[SevenNet-0 (machine-learned potential)] Co2Mn2SiGe [#187]: atomic volume = 12 Å³/atom
[DFT-HSE06] FeCaBa2O6 (110) [#225], t_film = 8.7 Å (remark: doubtful: it includes the strain energy of another functional's geometry): E_surf = 0.9 J/m²
[r²SCAN+D3(BJ)-ATM] Al5AuPtSr (100) [#44], t_film = 4.1 Å: E_surf = 1.4 J/m²
[WC] GaAl3Cu4O8 [#12] (remark: doubtful: it includes the strain energy of another functional's geometry): enthalpy of formation = -1.9 eV per atom
[rVV10] NbGeTe4 [#36]: density of states within about 0.4 eV of the Fermi energy = 0.474 states/eV per atom
[DFT-PBEsol] Pd7Ni [Fm-3m], neutral Pd vacancy (next to 2 Ni and 10 Pd), 32-atom cell (remark: doubtful): net spin magnetisation per cell = 10.77 Bohr magnetons
[rev-vdW-DF2] ZrGe3S2Se6 [#1]: mean separation ⟨d⟩ between germanium and its 6 closest neighbors = 2.607 angstrom
[r²SCAN+D3(BJ)] Nb5TaAs3P3 [#44], neutral niobium vacancy (VNb) (site 2 of 5), pure-element reservoirs, 48-atom supercell (remark: doubtful: it includes the strain energy of another functional's geometry): ΔEf = 4.5 eV
[DFT-PBEsol] Pb7S2Se2Te3 [#2] (remark: doubtful: it relaxed to a cell whose proportions differ from the given one's by over 8%): harmonic average of the effective mass of holes over crystal directions = 0.101 m_e, GH = 28.58 GPa, E_Hill = 71.97 GPa, Voigt-Reuss-Hill Poisson ratio ν_VRH = 0.259, longitudinal acoustic velocity (polycrystalline average) = 3.270 km/s
[MS-PBEl] RhIr5 [#38], silver incorporated on the rhodium sublattice (AgRh), substituted fraction x = 1/6: density of states within about 0.4 eV of the Fermi energy = 1.216 states/eV per atom
[r²SCAN+SOC] TlRuOCl4, nanosheet: density of states within about 0.4 eV of the Fermi energy = 0.421 states/eV per atom
[PET-OMAD-S (machine-learned potential)] AgTaSe2S [Cmc21]: atomic volume = 20 Å³/atom
[DFT-PBEsol] TlRuF6 [#148], titanium incorporated on the ruthenium sublattice (TiRu), substituted fraction x = 1/4: net spin magnetisation per cell = 8 Bohr magnetons, largest single-site spin moment (m_max) = 1.615 Bohr magnetons
[DFT-r2SCAN] Zr4ZnIn [C2/m], (110) surface, 14.5 Å film: E_surf = 1.6 J/m²
[vdW-DF2] Ga2BN3 (100) [#44], t_film = 4.4 Å: electron affinity = 4.6 eV
[DFT (LDA)] AuYSi (11-20) [#187], t_film = 8.5 Å: density of states within about 0.2 eV of the Fermi energy = 0.492 states/eV per atom